Computed values

When a Ge dangling bond (backed by two O and one Ge) with Sb in place of the Ge near the interface of GeO2 on Ge(001) (model 2) (1.2 Å into the a-GeO2 from interface 1) is calculated with r2SCAN (remark: one site in one model; shallow levels aren't counted), the equilibrium charge state for any Fermi level position in the Ge gap is 0.00 e.